Computed values

SCAN gives WAs2 (C2/m) a reflectance at 589 nm of 46.64 %, a refractive index at 589 nm of 4.381, an extinction coefficient at 589 nm of 1.971, a refractive index at 193 nm of 2.080 and an extinction coefficient at 193 nm of 3.077.
DFT-PBEsol predicts that LuInCu2Te4 (P2/m) has a reflectance at 589 nm of 41.99 %, a refractive index at 589 nm of 3.987, an extinction coefficient at 589 nm of 1.619, a refractive index at 193 nm of 1.319 and an extinction coefficient at 193 nm of 2.139.
DFT-r2SCAN gives Al3B4N6As (R3m) (-0.8% biaxial strain in the (0001) plane) a reflectance at 589 nm of 7.683 %, a refractive index at 589 nm of 1.735, an extinction coefficient at 589 nm of 0.195, a refractive index at 193 nm of 2.867 and an extinction coefficient at 193 nm of 0.818.
DFT-r2SCAN gives MnFe4Pd2Ni (P4/mmm) a reflectance at 589 nm of 59.82 %, a refractive index at 589 nm of 2.973 and a refractive index at 193 nm of 1.107.
Measurements on unstrained SnTe (rock salt, Fm-3m) find a refractive index of 6.5 (300 K). vdW-DF-cx gives NaCl-type SnTe (uniaxial strain ∥ [111]: +1.5%) a reflectance at 589 nm of 72.82 %, a refractive index at 589 nm of 3.267, an extinction coefficient at 589 nm of 5.466, a refractive index at 193 nm of 1.511 and an extinction coefficient at 193 nm of 2.082.
MN12-L gives Ag2Au4Y (I4/mmm) a reflectance at 589 nm of 68.50 %, a refractive index at 589 nm of 1.393, an extinction coefficient at 589 nm of 3.459, a refractive index at 193 nm of 1.079 and an extinction coefficient at 193 nm of 1.593.
OFR2 predicts that HfZr2PtAu2Al3 (Amm2) has a reflectance at 589 nm of 51.99 %, a refractive index at 589 nm of 3.541, an extinction coefficient at 589 nm of 2.981, a refractive index at 193 nm of 1.917 and an extinction coefficient at 193 nm of 2.237.
TPSS predicts that InHf4C3 (P6_3/mmc) has a reflectance at 589 nm of 48.98 %, a refractive index at 589 nm of 3.353, an extinction coefficient at 589 nm of 2.709, a refractive index at 193 nm of 1.928 and an extinction coefficient at 193 nm of 1.974.
DFT-r2SCAN gives Sc3As2Se (P-3m1) (uniaxial strain ∥ [11-20]: +1%) a reflectance at 589 nm of 32.90 %, a refractive index at 589 nm of 3.099, an extinction coefficient at 589 nm of 1.292, a refractive index at 193 nm of 1.863 and an extinction coefficient at 193 nm of 1.820.
r2SCAN+rVV10 gives TiSnPtSe6 (P3m1) (+1% uniaxial strain along [1-100]) a reflectance at 589 nm of 44.69 %, a refractive index at 589 nm of 3.744, an extinction coefficient at 589 nm of 2.137, a refractive index at 193 nm of 2.279 and an extinction coefficient at 193 nm of 2.049.
DFT-r2SCAN gives TaAs2 (C2/m) (+2.25% shear strain between [010] and [001]) a reflectance at 589 nm of 47.16 %, a refractive index at 589 nm of 4.681, an extinction coefficient at 589 nm of 1.778, a refractive index at 193 nm of 1.791 and an extinction coefficient at 193 nm of 2.836.
SCAN predicts that SnSiAs2 (I-42d) has a reflectance at 589 nm of 54.51 %, a refractive index at 589 nm of 3.972, an extinction coefficient at 589 nm of 3.194, a refractive index at 193 nm of 0.961 and an extinction coefficient at 193 nm of 2.240.